Calculated properties

When the point defect Ru$_\text{Ga}$ in Ga$_3$AlP$_4$ (No. 215) (alloy with ordered site occupancies) is calculated with r²SCAN (remark: this charge state isn't settled), the shortest Ru–P bond length, q = -1 is 2.31 Å and the displacement of Ru from the lattice site in charge state -1 is 0.01 Å.